ZrWO$_4$ (space group I4$_1$/amd, no. 141), neutral point defect Zr$_{i}$, 24-site supercell, all Δμ = 0 relative to the elemental phases; r2SCAN-L (remark: doubtful: it includes the strain energy of another functional's geometry); formation enthalpy: 0.7 eV
(100) Ba$_2$Ca$_2$SbBiS surface (space group I4mm, no. 107), 10.4 Å thick film; DFT-r2SCAN; calculated energy gap: 1.3 eV
Ni$_2$AgTe$_3$ (space group P$\bar{3}$m1, no. 164), neutral point defect Ni$_{i}$, 36-site supercell; r2SCAN+rVV10; mean density of states in a window of roughly ±0.4 eV centred on E$_F$: 0.360 states/eV per atom
(10$\bar{1}$1) Ir$_4$Rh surface (space group R$\bar{3}$m, no. 166), 4.7 Å thick film; DFT-HSE06; mean density of states in a window of roughly ±0.2 eV centred on E$_F$: 0.860 states/eV per atom
AgCo4MnTe8 (space group F-43m); DFT-r2SCAN; cell volume per atom: 23 Å³/atom
o-MAX TiMo$_2$AlC$_2$, vanadium-for-molybdenum substitution, 6.25% V-doped; OFR2 (remark: doubtful: the average over energy may be far from the value at the Fermi level itself, and can even change the other way); mean density of states in a window of roughly ±0.4 eV centred on E$_F$: 0.450 states/eV per atom
(100) Ti$_3$Sb surface (space group I4/mcm, no. 140), 10.4 Å thick film; DFT-r2SCAN; mean distance to the closest neighbouring atom: 2.674 Å; film thickness t from the outermost nuclear positions: 9.015 Å; min. internuclear distance: 2.531 Å
Al, (10-11) film, about 11 Å thick, with Cu for the outermost Al; DFT-PBEsol; WF: 4.4 eV